## monoclinic hafnium(IV) oxide in P2$_{1}$/c, complex of an O interstitial and Zr incorporated on the Hf sublattice, charge -2, atom: Hf with 8 O at 2.05 to 2.36 Å, 2.1 Å from the defect
DFT-r2SCAN results
Bader charge of Hf (ground state): 2.62 e
change in the Bader charge of Hf (from the perfect crystal): -0.03 e